{"formula": "N3Y2Zr", "sg": "P-3m1", "xc": "DFT-r2SCAN", "r2SCAN pairing gap variation over the Fermi surface, with spin-orbit correction if any [%]": 45, "intrinsic London penetration depth from r²SCAN, with any correction for spin-orbit coupling [nm]": 50, "r2SCAN superconducting coherence length in the clean limit, including any spin-orbit correction [nm]": 824, "r2SCAN λ⟨ω²⟩ with spin-orbit correction where applied [meV²]": 772, "r2SCAN logarithmically averaged phonon energy ħω_log, with the spin-orbit coupling correction if any [meV]": 36.2}
{"formula": "AlC2Nb4", "sg": "Cmcm", "xc": "DFT-r2SCAN", "r2SCAN pairing gap variation over the Fermi surface, with spin-orbit correction if any [%]": 68, "intrinsic London penetration depth from r²SCAN, with any correction for spin-orbit coupling [nm]": 70, "r2SCAN superconducting coherence length in the clean limit, including any spin-orbit correction [nm]": 344, "r2SCAN λ⟨ω²⟩ with spin-orbit correction where applied [meV²]": 591, "r2SCAN logarithmically averaged phonon energy ħω_log, with the spin-orbit coupling correction if any [meV]": 25.4}
{"formula": "RuZr3", "sg": "P4/mmm", "xc": "DFT-r2SCAN", "r2SCAN pairing gap variation over the Fermi surface, with spin-orbit correction if any [%]": 58, "intrinsic London penetration depth from r²SCAN, with any correction for spin-orbit coupling [nm]": 52, "r2SCAN superconducting coherence length in the clean limit, including any spin-orbit correction [nm]": 150, "r2SCAN λ⟨ω²⟩ with spin-orbit correction where applied [meV²]": 184, "logarithmic average phonon frequency ω_log [meV]": 16.4}
{"formula": "Ag5BaLa4", "sg": "P4/mmm", "xc": "DFT-r2SCAN", "r2SCAN pairing gap variation over the Fermi surface, with spin-orbit correction if any [%]": 23, "intrinsic London penetration depth from r²SCAN, with any correction for spin-orbit coupling [nm]": 63, "r2SCAN superconducting coherence length in the clean limit, including any spin-orbit correction [nm]": 309, "r2SCAN λ⟨ω²⟩ with spin-orbit correction where applied [meV²]": 37, "r2SCAN logarithmically averaged phonon energy ħω_log, with the spin-orbit coupling correction if any [meV]": 5.8}
{"formula": "Ti3NbC4", "sg": "R-3m", "xc": "DFT-r2SCAN", "r2SCAN pairing gap variation over the Fermi surface, with spin-orbit correction if any [%]": 30, "intrinsic London penetration depth from r²SCAN, with any correction for spin-orbit coupling [nm]": 49, "r2SCAN superconducting coherence length in the clean limit, including any spin-orbit correction [nm]": 319, "r2SCAN λ⟨ω²⟩ with spin-orbit correction where applied [meV²]": 1214, "logarithmic average phonon frequency ω_log [meV]": 40.4}
{"formula": "Y3Pd20P6", "sg": "Fm-3m", "xc": "DFT-r2SCAN", "r2SCAN pairing gap variation over the Fermi surface, with spin-orbit correction if any [%]": 23, "intrinsic London penetration depth from r²SCAN, with any correction for spin-orbit coupling [nm]": 85, "r2SCAN superconducting coherence length in the clean limit, including any spin-orbit correction [nm]": 303, "r2SCAN λ⟨ω²⟩ with spin-orbit correction where applied [meV²]": 167, "r2SCAN logarithmically averaged phonon energy ħω_log, with the spin-orbit coupling correction if any [meV]": 11.3, "depairing critical current density in the clean limit [MA/cm²]": 4.6}
{"formula": "Al3Ge", "sg": "Pm-3m", "xc": "DFT-r2SCAN", "r2SCAN pairing gap variation over the Fermi surface, with spin-orbit correction if any [%]": 32, "intrinsic London penetration depth from r²SCAN, with any correction for spin-orbit coupling [nm]": 22, "r2SCAN superconducting coherence length in the clean limit, including any spin-orbit correction [nm]": 129, "r2SCAN λ⟨ω²⟩ with spin-orbit correction where applied [meV²]": 340, "r2SCAN logarithmically averaged phonon energy ħω_log, with the spin-orbit coupling correction if any [meV]": 12.5}
{"formula": "BrS4Y5", "sg": "I4/m", "xc": "DFT-r2SCAN", "r2SCAN pairing gap variation over the Fermi surface, with spin-orbit correction if any [%]": 58, "intrinsic London penetration depth from r²SCAN, with any correction for spin-orbit coupling [nm]": 67, "r2SCAN superconducting coherence length in the clean limit, including any spin-orbit correction [nm]": 55, "r2SCAN λ⟨ω²⟩ with spin-orbit correction where applied [meV²]": 230, "r2SCAN logarithmically averaged phonon energy ħω_log, with the spin-orbit coupling correction if any [meV]": 12.5}
{"formula": "N7OTi8", "sg": "Fm-3m", "xc": "DFT-r2SCAN", "r2SCAN pairing gap variation over the Fermi surface, with spin-orbit correction if any [%]": 44, "intrinsic London penetration depth [nm]": 55, "r2SCAN superconducting coherence length in the clean limit, including any spin-orbit correction [nm]": 45, "r2SCAN λ⟨ω²⟩ with spin-orbit correction where applied [meV²]": 1147, "r2SCAN logarithmically averaged phonon energy ħω_log, with the spin-orbit coupling correction if any [meV]": 34.5}
{"formula": "CaP2Pd4", "sg": "P42/mnm", "xc": "DFT-r2SCAN", "r2SCAN pairing gap variation over the Fermi surface, with spin-orbit correction if any [%]": 62, "intrinsic London penetration depth from r²SCAN, with any correction for spin-orbit coupling [nm]": 63, "clean-limit coherence length [nm]": 255, "r2SCAN λ⟨ω²⟩ with spin-orbit correction where applied [meV²]": 203, "r2SCAN logarithmically averaged phonon energy ħω_log, with the spin-orbit coupling correction if any [meV]": 14.2}
{"formula": "Pd3Se8", "sg": "R-3", "xc": "DFT-r2SCAN", "r2SCAN pairing gap variation over the Fermi surface, with spin-orbit correction if any [%]": 28, "intrinsic London penetration depth from r²SCAN, with any correction for spin-orbit coupling [nm]": 87, "r2SCAN superconducting coherence length in the clean limit, including any spin-orbit correction [nm]": 149, "r2SCAN λ⟨ω²⟩ with spin-orbit correction where applied [meV²]": 137, "r2SCAN logarithmically averaged phonon energy ħω_log, with the spin-orbit coupling correction if any [meV]": 11.7}
{"formula": "N2ScTi", "sg": "R-3m", "xc": "DFT-r2SCAN", "r2SCAN pairing gap variation over the Fermi surface, with spin-orbit correction if any [%]": 50, "intrinsic London penetration depth from r²SCAN, with any correction for spin-orbit coupling [nm]": 41, "r2SCAN superconducting coherence length in the clean limit, including any spin-orbit correction [nm]": 339, "r2SCAN λ⟨ω²⟩ with spin-orbit correction where applied [meV²]": 1088, "logarithmic average phonon frequency ω_log [meV]": 42.0}
{"formula": "β-V2N", "sg": "P-31m", "xc": "DFT-r2SCAN", "r2SCAN pairing gap variation over the Fermi surface, with spin-orbit correction if any [%]": 72, "intrinsic London penetration depth from r²SCAN, with any correction for spin-orbit coupling [nm]": 67, "r2SCAN superconducting coherence length in the clean limit, including any spin-orbit correction [nm]": 252, "r2SCAN λ⟨ω²⟩ with spin-orbit correction where applied [meV²]": 500, "r2SCAN logarithmically averaged phonon energy ħω_log, with the spin-orbit coupling correction if any [meV]": 27.4}
{"formula": "InN2Y3", "sg": "P63/mmc", "xc": "DFT-r2SCAN", "r2SCAN pairing gap variation over the Fermi surface, with spin-orbit correction if any [%]": 239, "intrinsic London penetration depth from r²SCAN, with any correction for spin-orbit coupling [nm]": 64, "r2SCAN superconducting coherence length in the clean limit, including any spin-orbit correction [nm]": 387, "r2SCAN λ⟨ω²⟩ with spin-orbit correction where applied [meV²]": 249, "logarithmic average phonon frequency ω_log [meV]": 10.1}
{"formula": "CNTi2", "sg": "R-3m", "xc": "DFT-r2SCAN", "r2SCAN pairing gap variation over the Fermi surface, with spin-orbit correction if any [%]": 56, "intrinsic London penetration depth from r²SCAN, with any correction for spin-orbit coupling [nm]": 38, "r2SCAN superconducting coherence length in the clean limit, including any spin-orbit correction [nm]": 320, "r2SCAN λ⟨ω²⟩ with spin-orbit correction where applied [meV²]": 1208, "r2SCAN logarithmically averaged phonon energy ħω_log, with the spin-orbit coupling correction if any [meV]": 42.9, "depairing critical current density in the clean limit [MA/cm²]": 22.2}
{"formula": "Y4ZnS2", "sg": "Cmcm", "xc": "DFT-r2SCAN", "r2SCAN pairing gap variation over the Fermi surface, with spin-orbit correction if any [%]": 37, "intrinsic London penetration depth from r²SCAN, with any correction for spin-orbit coupling [nm]": 98, "r2SCAN superconducting coherence length in the clean limit, including any spin-orbit correction [nm]": 183, "r2SCAN λ⟨ω²⟩ with spin-orbit correction where applied [meV²]": 155, "r2SCAN logarithmically averaged phonon energy ħω_log, with the spin-orbit coupling correction if any [meV]": 13.0}
{"formula": "Si6Sr", "sg": "Cmcm", "xc": "DFT-r2SCAN", "r2SCAN pairing gap variation over the Fermi surface, with spin-orbit correction if any [%]": 80, "intrinsic London penetration depth from r²SCAN, with any correction for spin-orbit coupling [nm]": 51, "r2SCAN superconducting coherence length in the clean limit, including any spin-orbit correction [nm]": 742, "r2SCAN λ⟨ω²⟩ with spin-orbit correction where applied [meV²]": 369, "r2SCAN logarithmically averaged phonon energy ħω_log, with the spin-orbit coupling correction if any [meV]": 19.2}
{"formula": "ScZr5N6", "sg": "C2/m", "xc": "DFT-r2SCAN", "r2SCAN pairing gap variation over the Fermi surface, with spin-orbit correction if any [%]": 43, "intrinsic London penetration depth from r²SCAN, with any correction for spin-orbit coupling [nm]": 39, "r2SCAN superconducting coherence length in the clean limit, including any spin-orbit correction [nm]": 92, "r2SCAN λ⟨ω²⟩ with spin-orbit correction where applied [meV²]": 1101, "r2SCAN logarithmically averaged phonon energy ħω_log, with the spin-orbit coupling correction if any [meV]": 32.4, "depairing critical current density in the clean limit [MA/cm²]": 74}
{"formula": "Nb2S", "sg": "P4/nmm", "xc": "DFT-r2SCAN", "r2SCAN pairing gap variation over the Fermi surface, with spin-orbit correction if any [%]": 132, "intrinsic London penetration depth from r²SCAN, with any correction for spin-orbit coupling [nm]": 75, "clean-limit coherence length [nm]": 32.7, "r2SCAN λ⟨ω²⟩ with spin-orbit correction where applied [meV²]": 343, "r2SCAN logarithmically averaged phonon energy ħω_log, with the spin-orbit coupling correction if any [meV]": 14.7}
{"formula": "PrAgAl2", "sg": "R-3m", "xc": "DFT-r2SCAN", "r2SCAN pairing gap variation over the Fermi surface, with spin-orbit correction if any [%]": 34, "intrinsic London penetration depth from r²SCAN, with any correction for spin-orbit coupling [nm]": 71, "r2SCAN superconducting coherence length in the clean limit, including any spin-orbit correction [nm]": 189, "λep⟨(ħω)²⟩ [meV²]": 189.2, "r2SCAN logarithmically averaged phonon energy ħω_log, with the spin-orbit coupling correction if any [meV]": 14.0}
{"formula": "GaRhY", "sg": "Pnma", "xc": "DFT-r2SCAN", "r2SCAN pairing gap variation over the Fermi surface, with spin-orbit correction if any [%]": 39, "intrinsic London penetration depth from r²SCAN, with any correction for spin-orbit coupling [nm]": 67, "r2SCAN superconducting coherence length in the clean limit, including any spin-orbit correction [nm]": 222, "r2SCAN λ⟨ω²⟩ with spin-orbit correction where applied [meV²]": 114, "r2SCAN logarithmically averaged phonon energy ħω_log, with the spin-orbit coupling correction if any [meV]": 11.2}
{"formula": "NbO", "sg": "Pm-3m", "xc": "DFT-r2SCAN", "r2SCAN pairing gap variation over the Fermi surface, with spin-orbit correction if any [%]": 103, "intrinsic London penetration depth from r²SCAN, with any correction for spin-orbit coupling [nm]": 45, "r2SCAN superconducting coherence length in the clean limit, including any spin-orbit correction [nm]": 242, "r2SCAN λ⟨ω²⟩ with spin-orbit correction where applied [meV²]": 476, "logarithmic average phonon frequency ω_log [meV]": 24.8}
{"formula": "Al2Mo3Nb3", "sg": "R32", "xc": "DFT-r2SCAN", "r2SCAN pairing gap variation over the Fermi surface, with spin-orbit correction if any [%]": 52, "intrinsic London penetration depth from r²SCAN, with any correction for spin-orbit coupling [nm]": 91, "r2SCAN superconducting coherence length in the clean limit, including any spin-orbit correction [nm]": 15, "r2SCAN λ⟨ω²⟩ with spin-orbit correction where applied [meV²]": 387, "r2SCAN logarithmically averaged phonon energy ħω_log, with the spin-orbit coupling correction if any [meV]": 18.4, "depairing critical current density in the clean limit [MA/cm²]": 83.82}
{"formula": "GeInO2", "sg": "R3m", "xc": "DFT-r2SCAN", "r2SCAN pairing gap variation over the Fermi surface, with spin-orbit correction if any [%]": 51, "intrinsic London penetration depth from r²SCAN, with any correction for spin-orbit coupling [nm]": 76, "r2SCAN superconducting coherence length in the clean limit, including any spin-orbit correction [nm]": 34, "r2SCAN λ⟨ω²⟩ with spin-orbit correction where applied [meV²]": 163, "r2SCAN logarithmically averaged phonon energy ħω_log, with the spin-orbit coupling correction if any [meV]": 5.0}
{"formula": "BRh15Sc5", "sg": "P4/mmm", "xc": "DFT-r2SCAN", "r2SCAN pairing gap variation over the Fermi surface, with spin-orbit correction if any [%]": 67, "intrinsic London penetration depth from r²SCAN, with any correction for spin-orbit coupling [nm]": 57, "r2SCAN superconducting coherence length in the clean limit, including any spin-orbit correction [nm]": 349, "r2SCAN λ⟨ω²⟩ with spin-orbit correction where applied [meV²]": 160, "logarithmic average phonon frequency ω_log [meV]": 15.6}
{"formula": "Dy2Ga3Rh", "sg": "Cm", "xc": "DFT-r2SCAN", "r2SCAN pairing gap variation over the Fermi surface, with spin-orbit correction if any [%]": 29, "intrinsic London penetration depth from r²SCAN, with any correction for spin-orbit coupling [nm]": 64, "r2SCAN superconducting coherence length in the clean limit, including any spin-orbit correction [nm]": 187, "λep⟨(ħω)²⟩ [meV²]": 102, "r2SCAN logarithmically averaged phonon energy ħω_log, with the spin-orbit coupling correction if any [meV]": 10.7}
{"formula": "C3V4", "sg": "Cmmm", "xc": "DFT-r2SCAN", "r2SCAN pairing gap variation over the Fermi surface, with spin-orbit correction if any [%]": 74, "intrinsic London penetration depth from r²SCAN, with any correction for spin-orbit coupling [nm]": 61, "clean-limit coherence length [nm]": 115, "r2SCAN λ⟨ω²⟩ with spin-orbit correction where applied [meV²]": 1024, "r2SCAN logarithmically averaged phonon energy ħω_log, with the spin-orbit coupling correction if any [meV]": 35.8}
{"formula": "Dy2Ge2In", "sg": "P4/mbm", "xc": "DFT-r2SCAN", "r2SCAN pairing gap variation over the Fermi surface, with spin-orbit correction if any [%]": 67, "intrinsic London penetration depth [nm]": 68, "r2SCAN superconducting coherence length in the clean limit, including any spin-orbit correction [nm]": 229, "r2SCAN λ⟨ω²⟩ with spin-orbit correction where applied [meV²]": 120, "r2SCAN logarithmically averaged phonon energy ħω_log, with the spin-orbit coupling correction if any [meV]": 11.2}
{"formula": "CY3", "sg": "Immm", "xc": "DFT-r2SCAN", "r2SCAN pairing gap variation over the Fermi surface, with spin-orbit correction if any [%]": 44, "intrinsic London penetration depth from r²SCAN, with any correction for spin-orbit coupling [nm]": 96, "r2SCAN superconducting coherence length in the clean limit, including any spin-orbit correction [nm]": 45, "r2SCAN λ⟨ω²⟩ with spin-orbit correction where applied [meV²]": 420, "r2SCAN logarithmically averaged phonon energy ħω_log, with the spin-orbit coupling correction if any [meV]": 17.1}
{"formula": "CCaRu2Si", "sg": "Cmcm", "xc": "DFT-r2SCAN", "r2SCAN pairing gap variation over the Fermi surface, with spin-orbit correction if any [%]": 74, "intrinsic London penetration depth from r²SCAN, with any correction for spin-orbit coupling [nm]": 72, "r2SCAN superconducting coherence length in the clean limit, including any spin-orbit correction [nm]": 31, "r2SCAN λ⟨ω²⟩ with spin-orbit correction where applied [meV²]": 689, "r2SCAN logarithmically averaged phonon energy ħω_log, with the spin-orbit coupling correction if any [meV]": 18.5, "depairing critical current density in the clean limit [MA/cm²]": 63}
{"formula": "B4Mo3", "sg": "Immm", "xc": "DFT-r2SCAN", "r2SCAN pairing gap variation over the Fermi surface, with spin-orbit correction if any [%]": 49, "intrinsic London penetration depth from r²SCAN, with any correction for spin-orbit coupling [nm]": 44, "r2SCAN superconducting coherence length in the clean limit, including any spin-orbit correction [nm]": 33, "r2SCAN λ⟨ω²⟩ with spin-orbit correction where applied [meV²]": 1064, "logarithmic average phonon frequency ω_log [meV]": 25.5}
{"formula": "La2Rh2Zn", "sg": "C2/c", "xc": "DFT-r2SCAN", "r2SCAN pairing gap variation over the Fermi surface, with spin-orbit correction if any [%]": 32, "intrinsic London penetration depth from r²SCAN, with any correction for spin-orbit coupling [nm]": 93, "r2SCAN superconducting coherence length in the clean limit, including any spin-orbit correction [nm]": 271, "r2SCAN λ⟨ω²⟩ with spin-orbit correction where applied [meV²]": 67, "logarithmic average phonon frequency ω_log [meV]": 9.4}